First-principles data

## HfTiRhCu₃ (P4mm)
PBEsol+DMFT results
largest paramagnetic-state d-shell local moment at long times: 0.315 μ_B
largest instantaneous d-shell moment m_inst: 1.653 μ_B
quasi-particle mass in units of the bare band mass: 1.249

## TiB2 (P6/mmm), on the lattice of CrB2
PBEsol+DMFT results
largest paramagnetic-state d-shell local moment at long times: 0.055 μ_B
largest instantaneous d-shell moment m_inst: 1.564 μ_B
quasi-particle mass in units of the bare band mass: 1.075

## PdNi3 (I4/mmm)
PBEsol+DMFT results
largest paramagnetic-state d-shell local moment at long times: 0.463 μ_B
largest instantaneous d-shell moment m_inst: 1.047 μ_B
quasi-particle mass in units of the bare band mass: 2.743

## Co₂PtNi (Pmmm)
PBEsol+DMFT results
largest paramagnetic-state d-shell local moment at long times: 1.143 μ_B
largest instantaneous d-shell moment m_inst: 1.735 μ_B
quasi-particle mass in units of the bare band mass: 2.615